Computed values

compound  case  functional  remark  result
HfO$_{2}$ on InGaZn$_{4}$O$_{7}$ (both amorphous)  O vacancy with added H (charge +3; 1.0 Å into the amorphous HfO2 from the interface; nearest its centre are H at 0.0 Å, O at 1.0 Å and O at 1.7 Å) in a stack  PBEsol on HSE06 geometries  atoms' shifts narrowly missed their lab check; one small model of the interface; includes a wider rearrangement of the stack; atoms move off their sites; the passivant doesn't stay bonded at the defect  initial-state Hf 4f binding-energy shift caused by the defect (one atom 3.2 Å from the defect's centre) 0.08 eV; initial-state O 1s binding-energy shift caused by the defect (mean over 2 atoms 3.4 Å from the defect's centre, the lower in value of 2 sorts there) 0.57 eV; initial-state O 1s binding-energy shift caused by the defect (one atom 3.4 Å from the defect's centre, the higher in value of 2 sorts there) 0.86 eV
HfO2/SiO2 on Si(001)  O vacancy (charge 0; 0.1 Å into the amorphous SiO2 from the SiO2/HfO2 interface nearest the channel's upper face; nearest its centre are Si at 1.2 Å, Hf at 1.9 Å and O at 2.3 Å) in a stack  PBEsol on HSE06 geometries  atoms' shifts narrowly missed their lab check; one small model of the interface  initial-state Hf 4f binding-energy shift caused by the defect (one atom 2.6 Å from the defect's centre) -0.21 eV; initial-state O 1s binding-energy shift caused by the defect (one atom 2.7 Å from the defect's centre) 0.12 eV; initial-state O 1s binding-energy shift caused by the defect (mean over 2 atoms 2.8 Å from the defect's centre) 0.03 eV; initial-state O 1s binding-energy shift caused by the defect (one atom 3.5 Å from the defect's centre) 0.10 eV; initial-state Hf 4f binding-energy shift caused by the defect (one atom 3.7 Å from the defect's centre) -0.05 eV; initial-state O 1s binding-energy shift caused by the defect (one atom 3.7 Å from the defect's centre, the lower in value of 2 sorts there) 0.09 eV